Calculated properties

crystal	system	theory	remark	Hirshfeld charge on the Ir in the product [e]
gas-phase oxidative addition Ir(C2H4)Cp + CH3OH → IrH(C2H4)(CH3O)Cp	-	ωB97X-D3(BJ)	-	0.24
oxidative addition step Ir(acac)(CO) (g) + CH3CH2I (g) → Ir(C2H5)(acac)I(CO) (g)	acac: acetylacetonate	ωB97X-D3(BJ)	-	0.27
the gas-phase oxidative addition IrCp(CO) + CH4 → IrH(CH3)Cp(CO)	-	ωB97X-D3(BJ)	-	0.14
the gas-phase oxidative addition Ir(C2H4)(acac) + H2O → IrH(C2H4)(acac)(OH)	acac: acetylacetonate	ωB97X-D3(BJ)	-	0.30
gas-phase oxidative addition Ir(EtCp) + CH3CH2I → Ir(C2H5)(EtCp)I	-	ωB97X-D3(BJ)	-	0.18
formation of IrH(Me-amd)Cl(CO)2 from Ir(Me-amd)(CO)2 and HCl by gas-phase oxidative addition	Me-amd: N,N'-dimethylacetamidinate	ωB97X-D3(BJ)	the path may end in a higher isomer of the product	0.21
gas-phase oxidative addition Ir(MeCp) + SiH2Cl2 → Ir(SiH2Cl)(MeCp)Cl	-	ωB97X-D3(BJ)	-	0.12
oxidative addition reaction Ir(CH2CHCH2)(CO)3 + NH3 → IrH(CH2CHCH2)(NH2)(CO)3 in the gas phase	-	ωB97X-D3(BJ)	-	0.15
gas-phase oxidative addition Ir(acac)(CO)2 + N2H4 → Ir(acac)(NH2)2(CO)2	acac: acetylacetonate	ωB97X-D3(BJ)	-	0.34
gas-phase oxidative addition Ir(EtCp) + CH3OH → IrH(CH3O)(EtCp)	-	ωB97X-D3(BJ)	-	0.17
the gas-phase oxidative addition IrCp + SiH2Cl2 → Ir(SiH2Cl)CpCl	-	ωB97X-D3(BJ)	-	0.12